Crystal & Case & Functional & Remark & Result \\
\hline
interstitial oxygen just below the silicon-terminated (011) surface of IrSi & lattice parameters b < a < c, adsorbed O at 10.2 atoms/nm² (8 per cell), the weakest-bound one placed in its lowest-energy site 2.15 to 4.3 Å deep, others left on the surface & rev-vdW-DF2 & the layer reconstructs the surface, and other reconstructions may be lower & O z-coordinate relative to the top atoms of the clean slab (positive towards vacuum) -4.55 Å; distance between O and the closest Si atom 1.68 Å; distance between O and the closest Ir atom 2.04 Å; nearest-neighbor O–O distance between this atom and the rest of the layer 5.24 Å; atoms-in-molecules (AIM) charge of oxygen -1.52 e \\
interstitial O in the Ru(10$\bar{1}$1) subsurface & weakest-bound O at 10.6 atoms/nm² (7/cell), most stable subsurface site at depth ≤ 2.15 Å, others still adsorbed & rev-vdW-DF2 & a host atom moved far off its site & O z-coordinate relative to the top atoms of the clean slab (positive towards vacuum) -0.63 Å; distance between O and the closest Ru atom 1.98 Å; nearest-neighbor O–O distance between this atom and the rest of the layer 2.53 Å; atoms-in-molecules (AIM) charge of oxygen -0.90 e \\